DFT results

## BiSc₆S₃ (P2₁/m)
r²SCAN results
formation energy from the elements: -1.39 eV/atom

## orthorhombic platinum silicide
r²SCAN results
elongation of the Wulff polyhedron: 1.07
equilibrium morphology flatness: 1.12
percentage of total facet area from the dominant form in the equilibrium morphology: 25 %
weighted surface energy γ̄ (Wulff shape): 1.341 J/m²
formation energy of a 5-nanometer particle: -0.530 eV/atom
Wadell sphericity of the Wulff polyhedron: 0.95

## Ir₃Si₅ (P2₁/c), point defect Fe_Ir
the study of a defect (r2SCAN, against HSE06's band edges) results
defect formation energy for a midgap Fermi level, minimized over the allowed atomic chemical potentials: 0.13 eV

## CaMnSnO4 (Imma), neutral O vacancy, O-rich
r2SCAN+U results
defect formation enthalpy ΔHf: 4.39 eV

## Cu₂GaAlSe₄ (I4̄), point defect V_Cu×
r²SCAN results
total magnetic moment change ΔM upon vacancy formation: 0.00 μB

## (112̄0)-oriented La₂In surface (P6̄m2)
r²SCAN results
specific surface energy: 0.79 J/m²

## pyrite platinum pernitride, point defect Cr_Pt
the study of a defect (r2SCAN, against HSE06's band edges) results
defect formation energy for a midgap Fermi level, minimized over the allowed atomic chemical potentials: -0.38 eV

## tristrontium aluminate (Sr₃Al₂O₆) (R3̄)
r2SCAN+U ΔSCF, scaled to measurement results
estimated lowest 4f→5d absorption energy of Ce³⁺: 3.10 eV

## Bi₂OS₂ (P4/nmm), point defect Mgᵢ
r2SCAN+rVV10, against HSE06's band edges results
depth ΔE of the deepest defect level from the closer of Ec and Ev: 0.02 eV

## ScIn (P4/mmm), (101) surface
BEEF-vdW, on RPBE's structures results
BEEF-vdW adsorption energy of COOH: -1.85 eV
ΔΔE_ads(COOH − HCOO) calculated with BEEF-vdW: 1.38 eV
BEEF-vdW adsorption energy of HCOO: -3.24 eV

## ordered Ga₀.₂Al₀.₈Sb (Imm2)
r²SCAN results
formation energy from the elements: -0.26 eV/atom

## Sc₃Cu₂Ga (P3̄m1)
r²SCAN results
ρ: 5.22 g cm⁻³
ΔE vs. competing phases: 6 meV atom⁻¹
E_coh: 4.20 eV/atom
density of states at the Fermi energy: 0.68 per eV per atom

## KBaAsO4 (Pnma)
r2SCAN+rVV10 results
theoretical VBM–CBM gap: 4.98 eV

## ordered Hf₀.₅Zr₀.₅O₂ (P4̄m2)
DD-RSH-CAM with spin-orbit coupling results
theoretical DD-RSH-CAM minimum direct gap minus fundamental gap: 0.08 eV

## Zn2SeS (I-42d)
derived from HSE06, and from the study of doping limits (r2SCAN, against HSE06's band edges) results
energy difference between the n-type and p-type doping limits: 3.25 eV

## MgInGaS₄ (I4̄)
r²SCAN results
incompressibility: 39 GPa